rev-vdW-DF2 run on BH3 adsorbed on I-precovered Mo(110) with 6.2 I atoms per nm², periodic surface cell of 1.12 square nanometres finished: Bader charge on the adsorbate (net) = -0.68 e, work function shift upon adsorption = 0.04 eV, top harmonic vibrational frequency of the adsorbed species = 2502 1/cm
ωB97M-V//r2SCAN+rVV10 run on bare monoclinic HfO2(-111), ligand transfer O* + CH3COCl → O-CO(CH3)* + Cl*, which hands Cl to a top Hf atom (originally bonded to 6 O), 1.31 nm² cell (remark: not checked against measurements) finished: pre-reaction adsorption energy, negative for a bound state = -1.21 eV, reaction energy referenced to the separated reactants = -3.14 eV
HSE06-D3(BJ)//r2SCAN+rVV10 run on β-Si3N4(0001) with F and NH coverages of 6.0 and 6.0 nm⁻², respectively, ligand transfer F* + In(CH3)3 → CH3* + InF(CH3)2, which hands CH3 to a top Si atom (originally bonded to 3 N and 1 F), in-plane supercell area: 1.50 nm2 (remark: not checked against measurements) finished: pre-reaction adsorption energy, negative for a bound state = -0.64 eV, reaction energy from the separated reactants to the separated products = 0.37 eV, energy of the adsorbed product state with respect to the separated reactants = -0.43 eV, desorption energy of the product molecule = 0.80 eV
LAK on r2SCAN geometries run on amorphous In-Ga-Zn-O (In:Ga:Zn = 5:1:3), Ga atom (bonded to 4 O; 2.78 Å from the defect) at interstitial H (charge -1; as a hydroxyl; nearest metals Zn at 2.3 Å, Zn at 2.4 Å, In at 2.5 Å, Zn at 2.7 Å and Ga at 2.8 Å) (remark: such values missed their lab check; a learned potential made the glass; the structure isn't a minimum in HSE06; it may ionize in a larger cell; metals trap two of the electrons, and in HSE06 such forms are almost never as stable as charge +1; includes a lasting rearrangement of the glass) finished: C_Q (e²qQ/h) of ⁷¹Ga = 8.1 MHz
r2SCAN+rVV10 run on InGaZnO4 (amorphous), reaction In-O + HF → In-F + H-O of one molecule with one In-O bond, site: one bond selected for low TS energy, length: 2.2 Å, attacked In neighbours: 5 O, leaving O neighbours: 2 Zn + 2 In, angles to the bond at O: 103°, 104°, 105° (remark: this method missed its lab check on reaction energies; a learned potential made the glass; other bonds change too; the search is unsure in glasses with a metal; the molecule falls apart with no barrier; includes a lasting rearrangement of the glass) finished: ΔE_rxn (vs. free molecule + empty glass, negative = favourable) = -1.19 eV
HSE06 hybrid DFT run on 4H-SiC (space group P63mc, No. 186), oxygen–aluminum defect pair (O_C–Al_Si), lowest formation energy configuration for each q (remark: not checked against measurements) finished: CTL (0/-1) referenced to the valence band edge, cell volume changed hydrostatically by -1.5% = 2.913 eV, CTL (0/-1) referenced to the valence band edge, cell volume changed hydrostatically by +1.5% = 2.855 eV, CTL (0/-1) referenced to the valence band edge, -2% in-plane biaxial strain on (001) = 2.768 eV, CTL (0/-1) referenced to the valence band edge, +2% in-plane biaxial strain on (001) = 2.748 eV, Fermi level above E_V at which the stable charge state changes between 0 and -1, for the lowest-energy defect orientation at -1% strain under uniaxial stress along [100] = 2.813 eV, Fermi level above E_V at which the stable charge state changes between 0 and -1, for the lowest-energy defect orientation at +1% strain under uniaxial stress along [100] = 2.808 eV
harmonic transition-state theory on optB88-vdW//rev-vdW-DF2 run on the reaction SiF2I* → SiF2* + I* on Si-terminated HfSi(210) (axes b < c < a) (remark: the same calculation in rev-vdW-DF2 missed its lab check on barriers) finished: lg(k_fwd/s⁻¹) at 200 °C = 11.9, lg(k_fwd/s⁻¹) at 300 °C = 12.1, lg(k_fwd/s⁻¹) at 400 °C = 12.2, log10 of the reverse reaction rate per site in s⁻¹ at unit coverages and 300 °C = 12.1
r2SCAN+rVV10 run on α-cristobalite SiO2 (101) slab, OCH3 coverage 4.9 nm⁻², etch step (*O)3Si(OCH3) + HCl(g) → (*O)2SiCl(OCH3) + *OH (HCl breaking the Si-O back bond), lateral cell size: 1.63 nm² finished: outward dipole moment of the cell with the products adsorbed, relative to the unreacted surface = 0.01 e Å
ωB97M-V/SMD//B3LYP-D4 run on aqueous-phase reaction of OH⁻ with SiH(SiH3)2-SiH3 (Si cluster model) that breaks the Si-Si bond, 1 M etchant, 3 more waters treated explicitly, associative channel (remark: this method missed its lab check) finished: ΔE‡_elec (separated reactants → TS2, Si–Si bond rupture) = -7.0 kJ/mol
harmonic transition-state theory on r2SCAN+rVV10//rev-vdW-DF2 run on transfer of the acac ligand from Ir(acac)* to O*, forming Ir* and CH3C(O)2CHC(CH3)O* on iridium (100), acac: acetylacetonate (remark: the same calculation in rev-vdW-DF2 missed its lab check on barriers) finished: common logarithm of the rate constant of the forward reaction in s⁻¹ per site, at 200 °C and unit coverages = -4.7, common logarithm of the rate constant of the forward reaction in s⁻¹ per site, at 300 °C and unit coverages = -1.5, common logarithm of the rate constant of the forward reaction in s⁻¹ per site, at 400 °C and unit coverages = 0.7, log10 of the reverse reaction rate per site in s⁻¹ at unit coverages and 300 °C = 3.8
HSE06 hybrid DFT run on HfZrO4 (space group Pc), W on Hf's site next to a vacancy of O, polar orthorhombic phase, Hf and Zr in alternate (001) planes, charge 0, spin 1, on the O site with 2 Hf and 2 Zr at a mean 2.19 Å, about C1 symmetry, nucleus: W with 6 O at 2.07 to 2.17 Å, part of the defect and with the most spin (remark: transition-metal guests' couplings missed their lab check; the orbital term is left out, and may be large; the isotropic part lacks core polarization; in a test radical the isotropic part was over 25% off the all-electron value) finished: ¹⁸³W anisotropic HFCC (A∥ − A_iso)/2 = 7.24 MHz
GGA-PBEsol run on WSi2, step along [1-11] on the (110) surface, C11b structure, unreconstructed, one layer high, from the vicinal (4 3 -1) surface with terraces 13.7 Å wide, lowest-energy edge termination in PBEsol at midway chemical potentials, whose least coordinated atom is Si with 5 neighbours, stoichiometric, mean over the W atoms with 8 neighbours within 3.13 Å finished: outward relaxation perpendicular to the vicinal surface relative to the bulk-terminated position = -0.14 Å, mean signed deviation of bond lengths from their bulk values = -1.2 %, occupied d-band center relative to the Fermi level = -2.37 eV